Task: estimate the SCAN result for orthorhombic B₄AlSb₂PAs₂ (Imm2, no. 44) (remark: doubtful: it includes the strain energy of another functional's geometry).
Answer: heat of formation 0.10 eV per atom